Q: What does r2SCAN give for the point defect $\mathrm{V_{In}}^{0}$ in lanthanum indate (space group P6$_3$cm) (indium chemical potential at its upper limit)?
A: The unrelaxed E$_{form}$ is 9.84 eV and the change in total magnetization is 1 Bohr magnetons.

Q: What does HSE06 give for the point defect $\mathrm{H_{N}}$ in α-silicon nitride (space group P31c) (Wyck. 2a, frac. coords. 0 0 0.29) (remark: further charges may be stable)?
A: The ε(2+/0) − E$_v$ is 1.63 eV, the E$_c$ − ε(2+/0) is 4.51 eV, the ε(0/2−) − E$_v$ is 4.23 eV and the E$_c$ − ε(0/2−) is 1.91 eV.

Task: estimate the r2SCAN result for the (0001) surface of CsNdO2 (space group P63/mmc) (ending in half a plane of Cs over O).
Answer: outward relaxation of surface Cs atoms relative to the slab center -0.32 Å

Task: estimate the r2SCAN result for a TiNbFe$_4$(100) slab (space group F-43m) (top layer a half layer of Ti, then 2 Fe).
Answer: outward relaxation of surface Ti atoms relative to the slab center -0.33 Å

Q: What does HSE06 give for a La$_3$Au$_3$Bi$_4$(100) slab (space group I-43d) (top layer a half layer of La$_2$Au$_2$, then 2 Bi, from the bulk band edges)?
A: The EA is 3.33 eV.

Task: estimate the HSE06 result for a magnesium scandium sulfide(111) slab (space group Fd-3m) (top layer a half layer of Sc, then Mg, from the bulk band edges).
Answer: VBM depth below vacuum 5.90 eV

Q: What does HSE06 give for Mg on Ti's site in Mg4TiN4 (space group P-1)?
A: The acceptor ionization energy (0/−) is 1.00 eV, the E$_c$ − ε(0/−) is 1.79 eV, the ε(−/2−) − E$_v$ is 1.59 eV and the E$_c$ − ε(−/2−) is 1.20 eV.

Task: estimate the r2SCAN+rVV10 on a learned potential's paths result for Cu migration by the interstitial mechanism in Cu2ZnGeTe4 (space group I-4) (path: the easiest).
Answer: migration energy ΔE$_m$ 0.17 eV

Task: estimate the r2SCAN result for a random solid solution of Ni$_3$Ge$_{0.75}$Sn$_{0.25}$ (space group Pm-3m).
Answer: mean nearest-neighbour Ni–Ge distance 2.51 Å and mean nearest-neighbour Ni–Sn distance 2.58 Å

Q: What does HSE06 give for a dolomite-type CaCo(CO$_3$)$_2$(10-14) slab (top layer O, then O and C, from the bulk band edges)?
A: The EA is 2.24 eV.

Task: estimate the HSE06 result for a half-Heusler yttrium palladium bismuthide(100) slab (top layer a half layer of Pd, then YBi, from the bulk band edges).
Answer: EA 3.26 eV

Task: estimate the HSE06 result for the point defect $\mathrm{Al_{i}}$ in magnesium thioaluminate (space group R-3m) (remark: further charges may be stable).
Answer: ε(3+/2+) − E$_v$ 1.03 eV, E$_c$ − ε(3+/2+) 1.95 eV, ε(2+/+) − E$_v$ 1.10 eV and E$_c$ − ε(2+/+) 1.88 eV

Task: estimate the r2SCAN result for a perovskite calcium ruthenium trioxide(001) slab (top layer 2 O, then O).
Answer: electron work function 4.23 eV

Task: estimate the r2SCAN with HSE06 band edges result for the point defect $\mathrm{Li_{Zn}}$ in BaZn$_2$Si$_2$O$_7$ (space group Cmcm) (at the allowed chemical potentials that minimize its formation energy) (remark: further charges may be stable).
Answer: formation energy (charge 0, Fermi level at VBM) 1.74 eV and formation energy (charge -1, Fermi level at VBM) 3.19 eV

Task: estimate the r2SCAN with HSE06 band edges result for the point defect $\mathrm{La_{Ca}}$ in scheelite calcium tungstate (remark: further charges may be stable).
Answer: emission linewidth at 300 K for hole capture by the 0 charge state 0.69 eV

Task: estimate the r2SCAN result for a MgTi$_3$V$_5$O$_{16}$(100) slab (space group P1) (top layer a half layer of O, then O and, on the other side, top layer a half layer of O, then O and TiVO).
Answer: γ$_{avg}$ 0.95 J/m^2 and tensile surface stress averaged over both faces and all in-plane directions 0.6 N/m

Task: estimate the r2SCAN result for a L12 Cu$_3$Au(110) slab (space group Pm-3m) (top layer CuAu, then 2 Cu and, on the other side, top layer 2 Cu, then CuAu).
Answer: γ$_{avg}$ 1.57 J/m^2 and tensile surface stress averaged over both faces and all in-plane directions 1.5 N/m

Q: What does r2SCAN with HSE06 band edges give for the point defect $\mathrm{H_{i}}$ in LiZn(CO$_3$)(OH) (space group Pmn2$_1$) (at the allowed chemical potentials that minimize its formation energy)?
A: The formation energy ΔE$_f$ with the Fermi level at the center of the bandgap is 1.40 eV.

Q: What does r2SCAN give for the (010) surface of CaPtSi (space group P21/c) (ending in Pt over CaSi)?
A: The outward relaxation of surface Pt atoms relative to the slab center is -0.19 Å.

Task: estimate the r2SCAN result for an ilmenite-type lithium niobate(10-14) slab (space group R-3) (top layer O, then 2 O).
Answer: position of filled surface states above the valence band edge 0.21 eV and direction-averaged surface stress (tensile positive) 0.6 N/m

Task: estimate the HSE06 result for a Ge$_7$Si$_9$(120) slab (space group P1) (top layer Ge$_4$Si$_4$, then Ge$_3$Si$_5$, from the bulk band edges).
Answer: VBM depth below vacuum 5.12 eV

Q: What does r2SCAN give for the (001) surface of CoGe (space group Pnma) (ending in Ge over Co)?
A: The local magnetic moment of the topmost Co atoms is 1.05 Bohr magnetons.

Q: What does r2SCAN give for a β-tungsten monoboride(111) slab (space group Cmcm) (top layer B, then W)?
A: The outward relaxation of surface B atoms relative to the slab center is -0.02 Å.

Q: What does HSE06 give for a Sr$_4$CaTe$_5$(001) slab (space group I4/mmm) (top layer SrTe, then SrTe and CaTe, from the bulk band edges)?
A: The VBM depth below vacuum is 4.86 eV.